Simulation summary

reaction Ru(EtCp)(dmpd)* + O* → Ru(CH3C(CH2)CHC(CH2)CH2)(EtCp)* + OH* on Ru(10-15) precovered with 5.9 O per nm², 1.69 nm² cell, dmpd: 2,4-dimethylpentadienyl by RPBE//rev-vdW-DF2 (remark: the barrier may be far too high, as the path may not begin at the reactant's lowest pose; the layer rearranges into a higher form than its reference, and a lower one may exist; the search may have missed a lower arrangement of the layer; the clean surface's cell may differ in width) -> ΔΔE_TS (covered − clean, each vs. gas phase) 2.21 eV